DFT-PBE predicts that ordered HfGe<sub>0.5</sub>Si<sub>0.5</sub>O<sub>4</sub> (I-4) ((110) in-plane biaxial strain of +3%, no out-of-plane cell relaxation) has a mean nearest-neighbor separation of 1.814 Å, a minimum first-shell distance around Ge of 1.808 Å and a maximum first-shell bond length around germanium of 1.817 Å. DFT-PBEsol gives Ni<sub>2</sub>In<sub>2</sub>SnSb (P-4m2) (same cell size and shape as Au<sub>2</sub>In<sub>2</sub>SnSb) a mean nearest-neighbor separation of 2.843 Å and an average nearest-neighbor distance at the 8-coordinate Ni site of 2.877 Å.